| Compound | System | Functional | Remark | Result |
|---|---|---|---|---|
| rock-salt NdTe (100)/rhombohedral B$_{6}$P (10$\bar{1}$1) interface | - | r²SCAN+rVV10 with HSE06 band edges | this method failed a lab check: a barrier's change between two metals on one substrate; 4f levels left out | electron Schottky barrier 1.07 eV; hole Schottky barrier 2.14 eV |
| Zr3Si2 on c-BN(110) | - | r²SCAN with HSE06 band edges | this method failed its lab check | electron Schottky barrier 2.84 eV; hole Schottky barrier 2.95 eV |
| ZrNi3 on Ge(111) | - | r²SCAN with HSE06 band edges | this method failed its lab check | electron Schottky barrier 0.40 eV; hole Schottky barrier 0.26 eV |
| a-Sc$_{2}$Si$_{2}$O$_{7}$/ML MoS$_{2}$ stack | - | r²SCAN with hybrid band edges | a learned potential made the glass; this method failed its lab check | CBO (Sc$_{2}$Si$_{2}$O$_{7}$ relative to MoS$_{2}$) 2.617 eV; VBO (MoS$_{2}$ relative to Sc$_{2}$Si$_{2}$O$_{7}$) 2.756 eV |
| CoSi$_{2}$/Si (110) stack, with C segregated at the interface | - | r²SCAN with HSE06 band edges | this method failed its lab check | electron Schottky barrier 0.64 eV; hole Schottky barrier 0.48 eV |
| RhBi2 on diamond(001) | - | r²SCAN with HSE06 band edges | this method failed its lab check | electron Schottky barrier 4.30 eV; hole Schottky barrier 0.99 eV |
| ScGe/Cd$_{2}$SeTe (001) stack | - | r²SCAN with HSE06 band edges | this method failed its lab check | electron Schottky barrier -0.14 eV; hole Schottky barrier 1.23 eV |
| tetragonal ZrAl$_{3}$ (001)/cubic BAs (110) interface | - | r²SCAN+rVV10 with HSE06 band edges | this method failed a lab check: a barrier's change between two metals on one substrate | electron Schottky barrier 1.15 eV; hole Schottky barrier 0.60 eV |
| a-Ta$_{0.6}$Y$_{0.4}$O$_{2.1}$/ML MoTe$_{2}$ stack | - | r²SCAN with hybrid band edges | a learned potential made the glass; this method failed its lab check | CBO (Ta$_{0.6}$Y$_{0.4}$O$_{2.1}$ relative to MoTe$_{2}$) 1.229 eV; VBO (MoTe$_{2}$ relative to Ta$_{0.6}$Y$_{0.4}$O$_{2.1}$) 3.156 eV |
| Sc5Si3 on Si(111) | - | r²SCAN with HSE06 band edges | this method failed its lab check | electron Schottky barrier 0.17 eV; hole Schottky barrier 0.95 eV |
| B in place of Si at the interface of CoSi2(111) on Si(111), type B | 1.95×10¹⁴ per cm² | r²SCAN | another sort of site lies lower; the Fermi level reaches a band edge; a lone dopant may differ; an idealized interface; this method failed its lab check | electron injection barrier at the contact 0.79 eV; Φ$_{Bp}$ -0.01 eV |
| Pd3B on AlP(110) | - | r²SCAN with HSE06 band edges | this method failed its lab check | electron Schottky barrier 0.90 eV; hole Schottky barrier 1.35 eV |
| amorphous Hf0.8La0.2O1.9 on In2AsP | - | r²SCAN with hybrid band edges | a learned potential made the glass; this method failed its lab check | CBO (Hf$_{0.8}$La$_{0.2}$O$_{1.9}$ relative to In$_{2}$AsP) 3.024 eV; VBO (In$_{2}$AsP relative to Hf$_{0.8}$La$_{0.2}$O$_{1.9}$) 2.449 eV |
| TaN (11$\bar{2}$0) [P$\bar{6}$m2]/monoclinic HfS$_{3}$ (001) interface | - | r²SCAN+rVV10 with HSE06 band edges | this method failed a lab check: a barrier's change between two metals on one substrate | electron Schottky barrier 0.17 eV; hole Schottky barrier 1.77 eV |
| rhombohedral Bi$_{3}$Se$_{4}$ (0001)/cubic SiGe (110) interface | - | r²SCAN+rVV10 with HSE06 band edges | this method failed a lab check: a barrier's change between two metals on one substrate | electron Schottky barrier 0.80 eV; hole Schottky barrier 0.20 eV |
| ZrSi/Si (001) stack, with Ir segregated at the interface | - | r²SCAN with HSE06 band edges | this method failed its lab check | electron Schottky barrier 0.42 eV; hole Schottky barrier 0.70 eV |